We ran HSE06 on r2SCAN geometries on an O atom (bonded to 2 Ga and 1 Zn; 1.91 Å from the defect) at interstitial H (charge +1; as a hydroxyl; nearest metals In at 2.6 Å, Ga at 2.7 Å, Zn at 2.7 Å, Zn at 2.8 Å and Ga at 3.0 Å) in a-InGaZnO₄ (remark: such values missed their lab check; a learned potential made the glass) and found that its C_Q(¹⁷O) is 4.43 MHz.